{"compound": "Y5ScN6", "space_group": "C2/m", "system": "Hf substituting for Y (site 3 of 3), 1 in 15", "method": "r²SCAN", "remark": "doubtful", "substitution energy E_sub [eV]": -0.70}
{"compound": "Rb₉BaCu₂Sb₄", "space_group": "P1", "system": "far configuration", "method": "GGA-PBEsol", "d_min(Ba–Ba) [Å]": 5.281}
{"compound": "CoNiGe", "space_group": "P-62m", "system": "(10-10) surface, 5.7 Å film", "method": "GGA-PBEsol", "net magnetization [μ_B/atom]": 0.37}
{"compound": "Ni₃InSn₅", "space_group": "P6/mmm", "system": "neutral V_Sn (next to 6 Ni), supercell of 27 atoms", "method": "HSE06", "DOS within ~0.4 eV of EF [states/eV per atom]": 0.429}
{"compound": "Sb₂OS₂", "space_group": "Cmc2₁", "method": "HSE06", "theoretical band gap Eg [eV]": 1.04}
{"compound": "HfTiS₂Se₂", "space_group": "C2/m", "system": "neutral V_S, 36-atom supercell, elemental reference states", "method": "optB88-vdW", "remark": "doubtful: it includes the strain energy of another functional's geometry", "formation enthalpy [eV]": 3.14}
{"compound": "TaCo₄Ag", "space_group": "F4̄3m", "system": "neutral Oᵢ, supercell of 24 atoms", "method": "optB86b-vdW", "DOS within ~0.4 eV of EF [states/eV per atom]": 1.276, "spin polarization near the Fermi level [%]": -37.95, "net spin magnetisation per cell [Bohr magnetons]": 10.66, "largest atomic spin magnetic moment [Bohr magnetons]": 0.925}
{"compound": "ordered Ga₀.₅Al₀.₅Sb", "space_group": "P4̄m2", "system": "Hg_Ga (site 1 of 2), 1/6 substitution", "method": "r²SCAN", "theoretical largest energy gap near the Fermi level [eV]": 0.752, "theoretical HOMO-LUMO gap [eV]": 0.000}
{"compound": "Yb8AlPt7Bi8", "space_group": "P-4m2", "system": "far pair", "method": "GGA-PBEsol", "remark": "doubtful: two programs disagree under PBEsol", "DOS within ~0.4 eV of EF [states/eV per atom]": 5.384}
{"compound": "Ba2Ti2O5", "space_group": "P4/mmm", "system": "neutral He interstitial, 36-atom cell, from the pure elements", "method": "r²SCAN", "formation enthalpy [eV]": 1.09}
{"compound": "CuAlSeTe(0 1 0) surface", "space_group": "Cc", "system": "film thickness 16.3 Å", "method": "HISS", "theoretical band gap Eg [eV]": 2.46}
{"compound": "CrWN2", "space_group": "R3m", "method": "GGA-PBEsol", "remark": "not the ground state", "volume per atom [Å³ per atom]": 9.2}
{"compound": "Ta₂W₂Mo₃P₇", "space_group": "P3m1", "system": "neutral Taᵢ, 56-atom supercell, elemental reference states", "method": "optB86b-vdW", "remark": "doubtful: it includes the strain energy of another functional's geometry", "formation enthalpy [eV]": 6.88}
{"compound": "Ta4Nb2C3", "space_group": "P3m1", "system": "neutral Nb vacancy (site 2 of 2), 36-atom cell, from the pure elements", "method": "r²SCAN", "formation enthalpy [eV]": 5.07}
{"compound": "Y₂RhSi₂", "space_group": "C2/m", "system": "neutral V_Rh, 30-atom supercell, elemental reference states", "method": "GGA-PBEsol", "formation enthalpy [eV]": 2.98}
{"compound": "YScSb₂(0 0 1) surface", "space_group": "Pmmn", "system": "film thickness 8.4 Å", "method": "r²SCAN", "theoretical band gap Eg [eV]": 0.00}
{"compound": "PtPd₃Ga₄", "space_group": "R3", "system": "Zn_Ga (next to 6 Ga, 6 Pd and 1 Pt), 1/16 substitution", "method": "SevenNet-0 (machine-learned potential)", "substitution energy E_sub [eV]": 0.07}
{"compound": "Ta₄N₅", "space_group": "I4/m", "method": "r2SCAN+SOC", "DOS within ~0.4 eV of EF [states/eV per atom]": 0.185}
{"compound": "TiMoSi", "space_group": "P-62m", "system": "(10-10) surface, 11.9 Å film", "method": "GGA-PBEsol", "WF [eV]": 4.31}
{"compound": "ScIn2AlN4", "space_group": "R-3m", "system": "neutral N vacancy (next to 3 In and 3 Sc), 32-atom cell", "method": "RS-DDH", "theoretical largest energy gap near the Fermi level [eV]": 1.503, "theoretical HOMO-LUMO gap [eV]": 0.000}
{"compound": "CuAgZnSiS₂Te₂", "space_group": "C2", "method": "M06-SX", "theoretical band gap Eg [eV]": 1.01}
{"compound": "La₅Au", "space_group": "P4/mmm", "method": "r²SCAN", "lattice parameter a [Å]": 3.818, "lattice constant c [Å]": 13.72}
{"compound": "MgZrPdZn", "space_group": "F-43m", "system": "(110) surface, 4.6 Å film", "method": "r2SCAN+SOC", "DOS within ~0.2 eV of EF [states/eV per atom]": 0.603}
{"compound": "Ti₂Ir₉Ni", "space_group": "P4/mmm", "system": "neutral Nᵢ, supercell of 48 atoms", "method": "HSE06", "DOS within ~0.4 eV of EF [states/eV per atom]": 0.601}